Ba8O(O2)7 in P4/nmm by r²SCAN => volumetric mass density 5.67 g/cm³, energy relative to competing phases 5 meV atom⁻¹, cohesive energy of the solid 4.70 eV per atom
SiTe2(01-13) in P-3m1 by vdW-DF-cx => surface formation energy 0.3 J m⁻²